Computed values

When the etch step (*O)3SiF + HF(g) → (*O)2SiF2 + *OH (HF breaking the Si-O back bond, with a neighbouring group of the surface as the proton's relay) on a-SiO2 slab carrying 1.4 free OH per nm² of surface (reacting Si: initial d(Si-F) = 1.58 Å, d(Si-O) = 1.63, 1.63, 1.65 Å, 1.63 Å bond broken, 1.45 nm² supercell) is calculated with rev-vdW-DF2//r²SCAN+rVV10 (remark: not checked against measurements; one patch of a glass that a learned potential made; one site of one small amorphous model; the surface is metastable, as it has a lower form), the binding energy of the reactant to the surface (negative if bound) is -0.58 eV and the E(product) − E(separated reactants) at the best site found is -1.83 eV.